Calculated properties

Compound & Case & Functional & Remark & Energy relative to bulk rutile (P42/mnm) [meV per cation] & Bulk transformation energy from rutile (P42/mnm) to the polymorph from which the slab was cut [meV per cation] \\
\hline
freestanding (010) film of orthorhombic TiO$_{2}$ (brookite, space group Pbca) with a thickness of 4 cation layers & indexed on a 9.2 × 5.4 × 5.1 Å cell, bare & r2SCAN on r2SCAN+rVV10 geometries & not checked against measurements; these methods wrongly put other TiO2 phases below rutile & 356.4 & -28.7 \\